{"formula": "C1 Ge4 Sn3", "sg": "P3m1", "case": "(10-10) in-plane biaxial strain of -0.75%", "xc": "DFT (PBE)", "lattice parameter c [angstrom]": 13.57, "D_calc [g/cm3]": 5.562, "nearest-neighbor distance averaged over all atoms [angstrom]": 2.406, "distance from germanium to the closest atom in its first coordination shell [angstrom]": 2.032, "distance from germanium to the furthest atom in its first coordination sphere [angstrom]": 2.678, "strain component in the direction normal to (10-10) [%]": 0.448}
{"formula": "karelianite (vanadium trioxide)", "case": "+2% [1-100] uniaxial strain", "xc": "DFT (PBE)", "lattice parameter c [angstrom]": 14.06, "D_calc [g/cm3]": 5.015, "nearest-neighbor distance averaged over all atoms [angstrom]": 1.973, "distance from oxygen to the closest atom in its first coordination shell [angstrom]": 1.971, "distance from oxygen to the furthest atom in its first coordination sphere [angstrom]": 2.056, "strain averaged over the two transverse directions [%]": -0.622, "expt.": "unstrained V2O3 (R-3c): density 4.843 g/cm³ (295.2 K); unstrained V2O3 (corundum, R-3c): c = 14.002 Å (298 K)"}